Simulation summary

LaSc2NC2 (P-3m1); LDA (remark: doubtful: it includes the strain energy of another functional's geometry); energy of formation -0.51 eV/atom
W2SeS2Te (Cm); r²SCAN+rVV10; energy of formation -0.64 eV/atom
Li2BaSbP (I4mm); PET-OMat-S (machine-learned potential); energy of formation -0.79 eV/atom
InCu2SiS4 (No. 121); TM (remark: doubtful: it includes the strain energy of another functional's geometry); energy of formation -0.40 eV/atom
Rh4CuAl5 (P-6m2); r2SCAN; energy of formation -0.69 eV/atom
Zr3SnO8 (No. 121); RPA@r²SCAN; energy of formation -3.21 eV/atom
Ta2GaC (No. 160); TM; energy of formation -0.62 eV/atom
BaCuAlSi2 (No. 119); HSE06; energy of formation -0.32 eV/atom
In2Ga2AlP5 (I-4m2); r²SCAN+rVV10; energy of formation -0.47 eV/atom
CaY2O4 (No. 227); SevenNet-l3i5+D3(BJ) (machine-learned potential); energy of formation -3.43 eV/atom
indium phosphate (No. 141); PBEsol; energy of formation -2.08 eV/atom
lithium cyanamide (No. 166); LDA (remark: doubtful: it includes the strain energy of another functional's geometry); energy of formation -0.83 eV/atom